Calculations on LaRuGe2 [#166] with r2SCAN meta-GGA yield an electronic DOS in a window of about ±0.2 eV centered on the Fermi energy of 0.614 states/eV per atom, a ⟨vF⟩ of 4.168 10⁵ m/s, a direction-averaged ρλ of 13.66 10⁻¹⁶ Ω m², a resistivity–mean free path product in the basal plane of 10.96 10⁻¹⁶ Ω m² and a ρλ along the c-axis of 26.92 10⁻¹⁶ Ω m².